Simulation summary

[PBEsol on HSE06 geometries] monoclinic zirconium dioxide, tungsten at the zirconium position, charge state +1, total spin 1/2, approximate point group C1: total net spin on oxygen atoms = 0.24 electrons, total net spin on tungsten atoms = 0.68 electrons, total net spin on zirconium atoms = 0.08 electrons
[PBEsol on HSE06 geometries] α-quartz silicon dioxide, technetium at the silicon position, Q = -1, S = 2, ~C2: total net spin on oxygen atoms = 0.81 electrons, total net spin on silicon atoms = 0.07 electrons, total net spin on technetium atoms = 3.11 electrons